{"compound": "Ba₃Sr₂N₂S₂", "space_group": "Cm, monoclinic", "method": "mBEEF", "remark": "doubtful: it relaxed to a cell whose proportions differ from the given one's by over 8%", "enthalpy of mixing ΔH_mix from the C2/m end members Sr₅N₂S₂ and Ba₅N₂S₂ [meV/atom]": 7.078}